DFT results

harmonic transition-state theory on optB88-vdW//rev-vdW-DF2 run on scission of CH₃CCH₂* into CH₂CCH₂* and H* on the (100) face of the δ phase of Ni₂Si terminated by Ni (axes b < a < c) (remark: the same calculation in rev-vdW-DF2 missed its lab check on barriers) finished: base-10 logarithm of the forward reaction rate constant in s⁻¹ at 200 °C = 4.0, base-10 logarithm of the forward reaction rate constant in s⁻¹ at 300 °C = 5.6, base-10 logarithm of the forward reaction rate constant in s⁻¹ at 400 °C = 6.7, base-10 logarithm of the per-site reverse rate constant in s⁻¹ at 300 °C and unit coverages = 8.5
r2SCAN+rVV10 run on amorphous SiO₂ surface bearing 4.1 OH per square nanometer, etch step (*O)SiF3 + PF3(g) → *OPF2 + SiF4(g) (PF3 breaking the last Si-O back bond; once the site has reacted with 2 HF), at the silicon atom originally bound to fluorine at 1.56, 1.57 and 1.57 Å and to oxygen at 1.60 Å, with the 1.60 Å bond being cleaved, 1.45 nm² slab model (remark: one patch of a glass that a learned potential made; one site of one small amorphous model; the surface is metastable, as it has a lower form) finished: highest occupied energy level of the slab relative to vacuum after the reaction step and removal of any gaseous product = -7.17 eV, slab LUMO energy vs. vacuum after reaction, with any gas-phase product removed = -1.92 eV, shift in the out-of-plane dipole per cell relative to the pre-step surface (positive toward vacuum, after reaction and loss of any volatile product) = -0.12 e Å
CCSD(T)//PBE0-D3(BJ) run on gas-phase reaction BH3 + NH3 → BH2(NH2) + H2 (remark: not checked against measurements; the barrier from the reactants' complex may be much higher) finished: enthalpy of activation at 298 K (one step, relative to separated reactants) = 38.2 kJ/mol
r2SCAN+rVV10 run on glassy phosphosilicate network of composition Si₃₂P₄O₇₄ with 0.125 P atoms per Si, reaction P=O + H2O → P(OH)-OH of one molecule with one P=O bond, at a representative 1.45 Å P=O bond, attack at the P of the PO₄ unit with bonds of 1.45, 1.55, 1.55 and 1.59 Å, double-bond O linked to 1 P (remark: barely checked against measurements; the glass is a bond-switching model; probably about 0.2 eV too low, to judge by coupled cluster on molecules) finished: ΔE‡ (relative to the separated gas molecule and glass) = 1.00 eV, barrier to reaction from the molecule's energetically most favourable state beside the bond = 1.60 eV
r2SCAN+rVV10 run on atomic H on adsorbate-free rutile TiO₂(110), surface coverage 0.87 /nm² (remark: a self-trapped state could be lower; the gap nearly closes, so it's sensitive to the cell and method) finished: shortest bond length between an H atom of the adsorbate and an O atom of the surface = 0.96 angstrom
ωB97X-D3(BJ) run on gaseous WO2S⁻, doublet, anion of: dioxosulfidotungsten finished: Hirshfeld charge of the tungsten atom = 0.44 e, Hirshfeld (stockholder) charge of each O atom = -0.46 e, Hirshfeld charge of the sulfur atom = -0.52 e, Hirshfeld spin density on W = 1.01, Hirshfeld spin density on each oxygen atom = 0.00, Hirshfeld spin density on S = -0.02
r2SCAN+rVV10 with HSE06 band edges + a hydrogenic model with r2SCAN's band mass run on cubic InAs (space group F4̄3m, #216), Pᵢ center, growth conditions chosen to minimise the dopant's formation energy, P chemical potential 0 eV referenced to the element (remark: a lower state may be missing; not checked against measurements) finished: E_form at the VBM (q = 0) = 2.58 eV
CCSD(T)//ωB97X-D3(BJ) run on ion-pair production in the gas phase (e + TaF₃ → TaF₂⁺ + F⁻ + e) (remark: not checked against measurements) finished: thermochemical threshold at 0 K = 11.36 eV
scalar-relativistic r2SCAN run on pair of neutral Mg and Pt atoms in vacuum, collision treated classically, repulsive wall only, lowest state found, as a function of relative translational energy (remark: not checked against measurements) finished: diffusion cross section at 100 eV = 3.81 Å², diffusion cross section at 300 eV = 2.33 Å², diffusion cross section at 1000 eV = 1.21 Å², diffusion cross section at 3000 eV = 0.608 Å²
GGA-PBEsol run on Cu at the (101̄2)[12̄10] symmetric tilt grain boundary in hcp Ru, 1.46 solute atoms/nm² (remark: the same calculation in r2SCAN missed its lab check) finished: ΔE_seg of the lowest-energy segregation site vs. the most stable bulk Ru site (negative = favourable) = -0.60 eV
r2SCAN+rVV10 in VASP run on BF₃ on clean TiN(100), adsorbed as the whole molecule, 0.86 per square nanometre (remark: this method missed its lab check) finished: adsorption energy, defined as E(adsorbate/surface) − E(surface) − E(free adsorbate) = -1.94 eV
r²SCAN run on low-density a-InGaZnO₄ (ρ = 5.53 g/cm³), In atom (bonded to 5 O; 3.54 Å from the defect) at an O vacancy holding one H (charge -1; as H on metal; the missing O was bonded to 1 In and 2 Ga; nearest metals Ga at 1.6 Å, In at 2.1 Å, Ga at 2.5 Å, Zn at 3.4 Å and In at 3.5 Å) (remark: not checked against measurements; a learned potential made the glass; metals trap two of the electrons, and in HSE06 such forms are almost never as stable as charge +1; includes a lasting rearrangement of the glass; without the cell's charged background, about 0.2 eV higher per unit of positive charge; with the core hole its sign may differ) finished: initial-state indium 1s core-electron binding energy minus its mean value in the film without defects = -0.36 eV, In 1s binding energy shift in the initial-state approximation, relative to the same atom without the defect = -0.07 eV